Simulation summary

Within BEEF-vdW, NbRu5Si4 (No. 123) (remark: doubtful) is found to have a density of states within about 0.2 eV of the Fermi level of 0.369 states/eV per atom.
MgCdSeS (No. 109) was studied in PBE0-1/3, where its calculated smallest direct gap equals 3.249 eV.
Mg2Cd2S3Te (No. 65) was studied in PBEsol, where its energy of formation equals -0.8 eV per atom.
Within r²SCANh, Li4BaAs2 (R-3m) is found to have a calculated band gap of 1.5 eV.
Sr2AgAs (No. 166) was studied in PBEsol, where its mean electron mass equals 0.22 electron masses.
Within PBEsol, In2NP (No. 156) is found to have a lowest optical phonon at the zone centre (negative if imaginary) of 30.42 cm⁻¹.
Cd2SeTe (No. 160) ([0001] axis strained uniaxially by -2%) was studied in HSE06, where its calculated band gap equals 1.1 eV.
Within optB88-vdW, RuCo3Ni2 (No. 156) (remark: doubtful: it includes the strain energy of another functional's geometry) is found to have an energy of formation of 0.1 eV per atom.
TiRu6Rh (No. 225) was studied in LDA (VWN), where its density of states within about 0.2 eV of the Fermi level equals 1.001 states/eV per atom.
tetradymite (Te2Bi2S) (R-3m) was studied in rVV10, where its energy of formation equals -0.3 eV per atom.
Within PBEsol, Na2ThAs2 (No. 164) (ε_biax = +1.2% in the (11-20) plane) is found to have an energy relative to the unstrained cell of 1.958 meV/atom and a mean in-plane stress, positive in tension of 0.991 GPa.
Within PET-OMat-S (machine-learned potential), Mg2CdO3 (No. 129) is found to have a mean lattice thermal conductivity at 300 K of 4.477 W/(m K), a lattice thermal conductivity across the c axis at 300 K of 4.935 W/(m K), a lattice thermal conductivity along the c axis at 300 K of 3.560 W/(m K) and a mean lattice thermal conductivity at 300 K with a single isotope of each element of 4.519 W/(m K).